Computed values

At the PBEsol level, hexagonal O3TiZn shows a hole mass (harmonic mean over directions) of 1.405 m_e. According to LAK, Nb3VO10 in Pm has a hole mass (harmonic mean over directions) of 2.111 m_e. According to r²SCAN+rVV10, ordered Sn0.5Ge0.5Se in Pm, #6 ([010] axis strained uniaxially by +1.5%) has a hole mass (harmonic mean over directions) of 0.327 m_e, an energy relative to the unstrained cell of 0.864 meV/atom and a uniaxial stress, positive in tension of 0.760 GPa. According to PBEsol, Cd5MgS3Se3 in P3m1, #156 has a hole mass (harmonic mean over directions) of 0.288 m_e. At the PBEsol level, Li2NaRh3S6 in R-3, #148 ([0001] axis strained uniaxially by +1.6%) shows a hole mass (harmonic mean over directions) of 1.274 m_e, an energy relative to the unstrained cell of 0.943 meV/atom and a uniaxial stress, positive in tension of 1.160 GPa. At the LDA level, C14H6Br2O2 in P-1 (at 6 GPa) (remark: doubtful) shows a hole mass (harmonic mean over directions) of 3.147 m_e. According to r2SCAN, In4O11Ta2 in P-1, #2 has a hole mass (harmonic mean over directions) of 1.810 m_e. At the PBEsol+D3(BJ) level, C10H6S2 in P-1, #2 (pressure: 0.5 GPa) (remark: doubtful) shows a hole mass (harmonic mean over directions) of 3.400 m_e. According to rVV10, C5H4N2O3S2 in P-1, #2 (remark: doubtful) has a hole mass (harmonic mean over directions) of 1.863 m_e. According to r²SCAN+D3(BJ), Ca2O10Sb2U in C2/m, #12 (remark: doubtful) has a hole mass (harmonic mean over directions) of 2.322 m_e. At the PBEsol level, Cu4P3Se4 in P-1, #2 shows a hole mass (harmonic mean over directions) of 0.865 m_e. At the LDA level, Au2TiF6 in P-31m (remark: doubtful) shows a hole mass (harmonic mean over directions) of 2.522 m_e.